Calculated properties

Formula; Case; Method; Remark; Mean length of the stretching bonds [Å]
α-cristobalite SiO2(101) with 4.9 single silanols per nm²; band of the O-H stretch of OH bonded to Si (one mode per cell) at the reacting site after the step O-H* + MoCl5 → O-MoCl4* + HCl, 1.6 nm² cell; rev-vdW-DF2; the product may have lower forms; 0.973